DFT results

Task: estimate the HSE06 result for Hf3ZrO8 (I-42m).
Answer: electronic permittivity 4.45, refractive index 2.11, birefringence 0.095, reflectance below the gap 0.127 and electronic polarisability 17.1 Å³ per formula unit

Task: estimate the PBEsol result for orthorhombic Ni3Fe (Pmmn, no. 59).
Answer: phonon-limited resistivity at 300 K 2.7 μΩ cm

Task: estimate the r2SCAN+SOC result for negative charge carriers (e⁻) in monoclinic Sc4SeS5 (C2/m, no. 12) (remark: The undoped crystal's own electrons and holes change the coefficient by 10 μV/K or more up to 10¹⁹ per cm³ at 600 K and up to 10¹⁹ at 900 K, and the second set's often at heavier doping and lower temperature too. Those values hang on the gap, and on giving electrons and holes the same relaxation time. r2SCAN usually makes a gap too narrow. HSE06 gives these bands a gap of 0.95 eV).
Answer: Seebeck coefficient at 600 K (doping 1e+18 per cm³) -261 μV/K, Seebeck coefficient at 600 K (doping 1e+19 per cm³) -333 μV/K, Seebeck coefficient at 600 K (doping 1e+20 per cm³) -155 μV/K and Seebeck coefficient at 600 K (doping 1e+21 per cm³) -24 μV/K

Q: What does HSE06 give for tetragonal CrSr3SbO7 (I4mm, no. 107)?
A: The electronic permittivity is 3.83, the refractive index is 1.96, the birefringence is 0.000, the reflectance below the gap is 0.105 and the electronic polarisability is 18.7 Å³ per formula unit.

Task: estimate the r2SCAN+SOC result for holes in the valence band of triclinic Na5H7Se4O18 (P-1, no. 2) (remark: The holes are so heavy that they may hop rather than move in bands, which the calculation assumes).
Answer: Seebeck coefficient at 300 K (doping 1e+18 per cm³) 782 μV/K, Seebeck coefficient at 300 K (doping 1e+19 per cm³) 583 μV/K, Seebeck coefficient at 300 K (doping 1e+20 per cm³) 384 μV/K and Seebeck coefficient at 300 K (doping 1e+21 per cm³) 182 μV/K

Task: estimate the r2SCAN result for orthorhombic AlScMnS4 (Imma, no. 74).
Answer: rms displacement along one axis at 0 K (Mn) 0.053 Å, rms displacement along one axis at 0 K (Sc) 0.048 Å, rms displacement along one axis at 0 K (Al) 0.051 Å and rms displacement along one axis at 0 K (S) 0.051 Å

Task: estimate the r2SCAN result for orthorhombic AlScCa2S5 (Cmc2_1, no. 36) (calculated at 600 K).
Answer: frequency below which heat is carried (50%) 82 cm-1 and frequency below which heat is carried (90%) 265 cm-1

Q: What does r2SCAN+U give for orthorhombic MnB4O7 (Cmcm, no. 63) (calculated at 600 K)?
A: The frequency below which heat is carried (50%) is 116 cm-1 and the frequency below which heat is carried (90%) is 466 cm-1.